Calculated properties

Compound & System & Functional & Remark & Result \\
\hline
OH-terminated α-cristobalite SiO2(101) bearing 4.9 single Si–OH groups per square nanometer & C atom (in C12H29HfN3; bonded to 2 H, N and C; one of 5 alike) of the adsorbed product of the step O-Hf(NEt2)3* + H → O-Hf(NEt2)2(NEtCHMe)* + H2 (earlier: Hf(NEt2)4 binds at O-H and loses NEt2 as HNEt2), adsorbed at an areal density of 0.61/nm² & PBEsol ΔSCF on r2SCAN+rVV10 geometries & not checked against measurements; the product may have lower forms & core-level C 1s binding-energy shift (relative to C bonded to 2 H, N and C in gaseous Hf(NEt2)4, a mean over 8 such atoms) 0.06 eV \\
WSi2(112) surface reaction Si3H8* → SiH3SiHSiH3* + H* (tetragonal structure, Si-terminated slab, 14.5 at./nm² of preadsorbed Si) & surface cell area 1.24 nm² & harmonic transition-state theory on rev-vdW-DF2 & this method missed its lab check on clean surfaces' barriers; the surface itself rearranges; the layer rearranges into a lower form than its reference; an adsorbed state may be short-lived; the search may have missed a lower arrangement of the layer & log10 of the forward rate constant in s⁻¹ (200 °C) 8.6; log10 of the forward rate constant in s⁻¹ (300 °C) 9.2; log10 of the forward rate constant in s⁻¹ (400 °C) 9.6 \\